Computed values

When a neutral native antimony interstitial in SrZrPd₂Sb₂ [No. 160] (pure-element reservoirs, 24-atom supercell) is calculated with GGA-PBE (remark: doubtful: it includes the strain energy of another functional's geometry), the energy of formation is 3.22 eV.